Simulation summary

crystal  system  method  remark  core-level Hf 4f binding-energy shift (relative to the perfect crystal) [eV]  initial-state part of the Hf 4f shift (relative to the perfect crystal) [eV]  final-state (screening) part of the Hf 4f shift (relative to the perfect crystal) [eV]
baddeleyite-type hafnium oxide  V_Hf-H_i associate, charge -3, atom: Hf with 7 O at 1.94 to 2.38 Å, 2.9 Å from the defect  r²SCAN ΔSCF  such values missed their lab check, which had only other elements; the frozen core may make Hf's shifts 10 to 20% too large  -0.96  -0.96  0.00